Calculated properties

| Compound | Space group | Method | Result | experiment |
|---|---|---|---|---|
| orthorhombic I | - | r2SCAN meta-GGA | longitudinal sound speed cl 1.91 km/s; vT 1.14 km/s; θ_Debye 92.8 K | Debye temperature 105 K (calorimetric, fit at T near theta/2) |
| SrHI3O9 | P21/c, No. 14 | LAK | calculated band-gap energy 3.92 eV | - |